Computed values

Q: What does PBEsol give for monoclinic MoTi₄ (P2₁/m, no. 11)?
A: The near-Fermi-level density of states (DOS, window half-width ≈ 0.2 eV) is 1.499 states/eV per atom.

Q: What does r2SCAN give for the tetragonal Au₅HfZn₄(110) surface (P4/mmm, no. 123) (4.4 Å thick film)?
A: The near-Fermi-level density of states (DOS, window half-width ≈ 0.2 eV) is 0.514 states/eV per atom.

Q: What does optPBE-vdW give for the monoclinic Ca₃Ga₂Ge₄(010) surface (C2/m, no. 12) (8.2 Å thick film) (remark: doubtful: the cells may differ in a second way, such as a distortion that only some of them made, so their differences needn't come from the stated change)?
A: The near-Fermi-level density of states (DOS, window half-width ≈ 0.2 eV) is 0.303 states/eV per atom.

Q: What does r2SCAN+rVV10 give for the cubic Al₁₂Ru(001) surface (Im3̄, no. 204) (3.7 Å thick film) (remark: doubtful)?
A: The near-Fermi-level density of states (DOS, window half-width ≈ 0.2 eV) is 0.426 states/eV per atom.

Task: estimate the vdW-DF2 result for the (10-10) surface of CaNi2Ga (P63/mmc) (10.6 Å film) (remark: doubtful).
Answer: near-Fermi-level density of states (DOS, window half-width ≈ 0.2 eV) 0.767 states/eV per atom

Task: estimate the PBEsol result for the orthorhombic HfNb₁₁(010) surface (Cmmm, no. 65) (20.9 Å thick film).
Answer: near-Fermi-level density of states (DOS, window half-width ≈ 0.2 eV) 1.457 states/eV per atom

Task: estimate the HSE06 result for the (010) surface of Ti2V3Si4 (P21/c) (6.4 Å film).
Answer: near-Fermi-level density of states (DOS, window half-width ≈ 0.2 eV) 0.511 states/eV per atom

Task: estimate the PBEsol result for a (100) slab of IrLa₃ (roughly 11 angstroms thick).
Answer: near-Fermi-level density of states (DOS, window half-width ≈ 0.2 eV) 1.322 states/eV per atom

Task: estimate the PBEsol result for the rhombohedral Ni₃PdSc₄(101̄0) surface (R3̄m, no. 166) (5.2 Å thick film).
Answer: near-Fermi-level density of states (DOS, window half-width ≈ 0.2 eV) 0.748 states/eV per atom

Task: estimate the r2SCAN result for a (111) slab of Rh₃Ti (roughly 13 Å in thickness, outermost Rh sites occupied by Ir).
Answer: near-Fermi-level density of states (DOS, window half-width ≈ 0.2 eV) 0.949 states/eV per atom

Q: What does HSE06 give for rhombohedral Mo₂V₃ (R3̄m, no. 166)?
A: The near-Fermi-level density of states (DOS, window half-width ≈ 0.2 eV) is 0.654 states/eV per atom.

Q: What does optB88-vdW give for the rhombohedral HfN₂Y(112̄0) surface (R3̄m, no. 166) (8.2 Å thick film)?
A: The near-Fermi-level density of states (DOS, window half-width ≈ 0.2 eV) is 0.459 states/eV per atom.